DFT results

## α-AlF3(01-12) plus one AlF3 unit, reaction Al* + 3 F* + CH3SH(g) → AlF2(SCH3)(g) + HF(g) at the added Al atom (originally bonded to 5 F), A = 1.92 nm² per surface cell
RPBE//r2SCAN+rVV10 results
remark: r2SCAN+rVV10 missed its lab check on which materials etch
overall reaction energy per atom removed: 2.49 eV